DFT results

| crystal | symmetry | functional | magnetic moment per atom [Bohr magnetons per atom] |
|---|---|---|---|
| CaFeVO5 | No. 55 | DFT (r2SCAN) | 0.00 |
| NiCuAl2 | Cmmm | DFT (r2SCAN) | 0.00 |
| La2Rh3Si5 | No. 72 | DFT (r2SCAN) | 0.00 |
| Cs2TlAgF6 | No. 225 | r²SCAN+rVV10 | 0.00 |